HfTa3Ga2 [Fmm2]
functional: r2SCAN
bulk modulus: 183 GPa